First-principles data

Crystal & Case & Theory & Remark & Scissile F–S bond length in the transition structure [Å] \\
\hline
bare wurtzite ZnO(10-10) & etch step SF4(g) → F (on 2 Zn) + SF3 (on 1 O) (SF4 breaking its S-F bond), 1.34 nm² cell & r2SCAN+rVV10 & the saddle covers only a later part of the step & 2.30 \\